According to GGA-PBEsol, Co replacing Hf (Co_Hf) in baddeleyite-type hafnium dioxide (charge state -2, 3 unpaired electrons) has a d(Co–O) to the closest O atom of 2.04 Å, a spring constant for stretching between cobalt and the closest oxygen atom of 2.3 eV/Å², a distance between Co and its 2nd closest neighboring O atom of 2.06 Å, a bond-stretching force constant between cobalt and its 2nd closest oxygen atom of 2.4 eV/Å², a 3rd shortest Co–O interatomic distance of 2.12 Å and a Co–O stretching force constant for the 3rd nearest O atom of 1.1 eV/Å².